[LAK on r2SCAN geometries] amorphous oxide with a metal composition of In:Ga:Zn = 1:2:1, Ga atom (bonded to 4 O; 3.92 Å from the defect) at interstitial H (charge -1; as a hydroxyl; nearest metals Ga at 2.3 Å, In at 2.4 Å, Ga at 2.6 Å, Zn at 2.6 Å and In at 2.6 Å) (remark: such values missed their lab check; a learned potential made the glass; metals trap two of the electrons, and in HSE06 such forms are almost never as stable as charge +1; includes a lasting rearrangement of the glass): ⁷¹Ga C_Q = -19.4 MHz
[r2SCAN+rVV10] non-crystalline SiOCN with 11 atom % H (represented by Si40O40N18C10H14), reaction Si-O + HF → Si-F + H-O of one molecule with one Si-O bond, at one 1.66 Å bond picked as typical, with the attacked Si bonded to 2 O, 1 N and 1 C, and the leaving O to 2 Si at an angle of 120° to the bond, in the product (remark: the glass is a bond-switching model; the attacked bond doesn't fully break): separation between the Si under attack and the departing O = 1.87 angstrom, Si–F distance (attacked atom to the molecule's F) = 1.67 angstrom, distance d(F–H) between the molecule's F and the H being transferred = 2.43 angstrom, distance between the leaving-group oxygen and the transferring hydrogen = 0.98 angstrom
[B3LYP-D4/C-PCM] TS2 for In–N bond cleavage in In(OH)F(H2O)-NHIn(OH)2(H2O) (InN cluster model) by aqueous HF2⁻, 3 further explicit waters, etchant at 1 mol/L, a path on which the metal first binds the new group; at this point: In-F forms: length of the In–N bond to the leaving group = 2.198 angstrom, magnitude of the imaginary frequency ν‡ = 71 cm⁻¹, incipient In–F bond length = 2.973 angstrom, ∠(forming bond, bond to LG) = 74 °
[rev-vdW-DF2//r2SCAN+rVV10] HfF4(100) with one added HfF4 unit, reaction Hf(acac)3* + F* → HfF(acac)3(g) at the added Hf atom (originally bonded to 6 F), 1.52 nm² cell (remark: not checked against measurements; a state may be metastable; crowded by its periodic images): E_des of the etch product = 2.83 eV